Simulation summary

* Sc4RuZnGa2 [R-3m]: DFT (r2SCAN) G-modulus 50.0 GPa, Young's modulus 129 GPa, Poisson coefficient 0.29, density 5.64 g/cc, bulk modulus B 101 GPa, universal anisotropy index A^U 1.3
* Ti₄Ge₃Si [P2₁/m, no. 11]: DFT (r2SCAN) mean net atomic charge of Ti from Bader analysis 1.26 e, mean net atomic charge of Ge from Bader analysis -1.27 e, mean net atomic charge of Si from Bader analysis -1.23 e
* Sb₂AsTe [R3̄m, no. 166]: r²SCAN+rVV10 interband contribution to ε2 at 3 eV 3.4, interband contribution to ε2 at 5 eV 1.4
* Cu₃CoLa₄ [P4/mmm, no. 123]: DFT (r2SCAN) ΔHf -0.1 eV per atom
* Sc8PTe4S3 [R-3m]: DFT (r2SCAN) abs. cross section per particle volume (small sphere in water, 400–700 nm) 19 μm²/μm³, abs. cross section per particle volume (small sphere in water, 700–1350 nm) 11 μm²/μm³
* KH₂PO₄ [P1̄, no. 2]: DFT (r2SCAN) mean net atomic charge of K from Bader analysis 0.89 e, mean net atomic charge of H from Bader analysis 0.67 e, mean net atomic charge of P from Bader analysis 3.87 e, mean net atomic charge of O from Bader analysis -1.52 e
* antiperovskite PbLa₃C: DFT (r2SCAN) elastic stiffness constant C11 132 GPa, elastic stiffness constant C12 29.5 GPa, elastic stiffness constant C44 37.6 GPa
* PdKCsH₄ [I4̄m2, no. 119]: r²SCAN shifted to the HSE06 gap refractive index perpendicular to the c axis at 589 nm 1.78, refractive index nc at 589 nm 1.76
* CuAgCsCl₄ [P2₁/m, no. 11]: r²SCAN+U+rVV10 mean net atomic charge of Cs from Bader analysis 0.88 e, mean net atomic charge of Ag from Bader analysis 0.65 e, mean net atomic charge of Cu from Bader analysis 0.92 e, mean net atomic charge of Cl from Bader analysis -0.61 e
* GaRuHfSc [P4mm, no. 99]: DFT (r2SCAN) Vzz(Ga) 0.20 ×10²¹ V/m², quadrupole asymmetry parameter for gallium 0.00, Ga quadrupolar coupling magnitude 0.826 MHz, highest ν_NQR(Ga) 0.413 MHz
* MnMgN₂ [R3̄m, no. 166]: DFT (r2SCAN) effective mass of holes in the a–b plane 0.95 m₀, hole effective mass along the c axis 2.3 m₀
* KTmMgBr6 [P-31c]: r²SCAN+rVV10 density-of-states mass of conduction electrons 2.1 m₀, effective density of states at the conduction band edge at 300 K 7.6e+19 cm⁻³, gap to the next-higher conduction band 0.00 eV, effective mass (holes) 4.4 m₀, valence band DOS mass 8.5 m₀, effective density of states in the valence band at 300 K 6.2e+20 cm⁻³
* Pd₄Y₃Si₄ [Immm, no. 71]: DFT (r2SCAN) worst-axis resistivity scaling figure of merit ρ0 × λ 24.2 ×10⁻¹⁶ Ω m²
* MnAcRbSe₃ [P2₁/m, no. 11]: r²SCAN+rVV10 NN Mn–Se separation 2.48 Å, NN Ac–Se separation 3.07 Å, NN Rb–Se separation 3.47 Å
* CoHf₂P [P2₁/m, no. 11]: DFT (r2SCAN) mean imaginary dielectric constant ε₂ due to interband transitions at wavelengths of 800 to 2500 nm 32
* Ag₃Dy₂CsTe₅ [Cmcm, no. 63]: r²SCAN+rVV10 bulk/shear modulus ratio 1.96, longitudinal sound velocity 3.06 km/s, sound velocity vT (shear mode) 1.69 km/s, Debye sound velocity vD 1.88 km/s, Debye temperature (ΘD) 179 K, κph,min 0.36 W/m-K